Pd2AuAl (P4/mmm) / PET-OMAD-S (machine-learned potential) / E_form: -0.63 eV per atom
rhombohedral Rh3Tl4 (R-3m) / PBEsol / E_form: 0.08 eV per atom
vacancy-ordered double perovskite Rb2SeBr6 (Fm-3m), at 4 GPa / mTASK / hole effective mass m_h* harmonically averaged over directions: 1.342 m₀
Hf4Fe3Co (Pmmm) / SevenNet-l3i5 (machine-learned potential) / bulk elastic modulus: 173 GPa
triclinic Cr3As2O8 (P-1) / PBEsol (remark: not the ground state; doubtful: two programs disagree under PBEsol) / highest spin moment of any atom: 3.138 Bohr magnetons
Pd6NiBi (P4/mmm) / HSE06 (remark: doubtful) / E_form: -0.30 eV per atom
trigonal Mg2Y3Sn (P-3m1) / SevenNet-l3i5 (machine-learned potential) (remark: without LO-TO splitting) / highest-frequency Γ mode without LO–TO splitting: 200 cm-1
cubic Y3Fe5O12 (Ia-3d) / PBEsol / magnetization M: 0.85 Bohr magnetons per atom [observed: saturation moment per atom 0.251 μB (garnet, 0 K)]